r2SCAN+U predicts that MnRuO4 in I41md has a C11 of 410 GPa, a C12 of 3.0 GPa, a C13 of 149 GPa, a C33 of 434 GPa, a C44 of 127 GPa and a C66 of 37.2 GPa.

r2SCAN meta-GGA predicts that YSeS in P21/c has a S NQCC (absolute value) of 6.28 MHz and a highest S NQR frequency of 3.19 MHz.